First-principles data

Within r2SCAN, the (110) surface of A15 Ti3Ir (Pm-3n) (ending in half a plane of Ti over Ti and Ir) is found to have a sphere-integrated magnetisation of the outermost titanium atoms of 0.06 Bohr magnetons. Within r2SCAN+U, a (110) slab of columbite-type nickel metavanadate (Pbcn) (top layer VO, then O) is found to have a sphere-integrated magnetisation of the outermost nickel atoms of 1.64 Bohr magnetons. A (110) slab of C1b MnRhSb (top layer MnRhSb, then MnRhSb) was studied in r2SCAN, where its sphere-integrated magnetisation of the outermost manganese atoms equals 4.13 Bohr magnetons. A (010) slab of Ni3Se4O10Cl2 (C2/m) (top layer half a plane of NiCl2, then 3 O) was studied in r2SCAN+U, where its sphere-integrated magnetisation of the outermost nickel atoms equals 1.63 Bohr magnetons. Within r2SCAN, a (10-1) slab of AgCu2O2(SO4)2 (C2/m) (top layer half a plane of Ag, then O) is found to have a sphere-integrated magnetisation of the outermost oxygen atoms of 0.00 Bohr magnetons. Within r2SCAN+U, a (100) slab of cobalt tantalate (P42/mnm) (top layer 3 O, then CoTa2) is found to have a sphere-integrated magnetisation of the outermost cobalt atoms of 2.54 Bohr magnetons. Within r2SCAN+U, a (01-12) slab of ilmenite-type manganese metagermanate (top layer O, then O and Mn) is found to have a sphere-integrated magnetisation of the outermost manganese atoms of 4.08 Bohr magnetons. Within r2SCAN, a (10-10) slab of La3NiInS7 (P63) (top layer half a plane of Ni, then S) is found to have a sphere-integrated magnetisation of the outermost nickel atoms of 1.28 Bohr magnetons.